Simulation summary

crystal  theory  ΔE vs. initial structure [eV]
Si(001) slab with an additional 3 N and 2 H (model 411789)  Ours   (PBEsol)  -0.65